* Y5Co5Ga (010) surface (Cmcm), terminated by 3 Y, with 2 Co beneath: r2SCAN meta-GGA site-projected magnetic moment of the outermost Co atoms 1.46 μB
* MgFeIr4Ga2 (001) surface (P4/mmm), terminated by half a layer of MgGa, with 2 Ir beneath: r2SCAN meta-GGA site-projected magnetic moment of the outermost Fe atoms 3.35 μB
* La3VO5(OH)3 (121) surface (P21/m), terminated by H (out of VO2H), with O (out of O2H), OH (out of O2H), 4 O, VO2 (out of VO2H) and 3 La beneath: r2SCAN+U site-projected magnetic moment of the outermost V atoms 0.69 μB
* Sr2Rh3Ir (10-11) surface (R-3m), terminated by half a layer of Rh, with Sr beneath: r2SCAN meta-GGA site-projected magnetic moment of the outermost Ir atoms 0.25 μB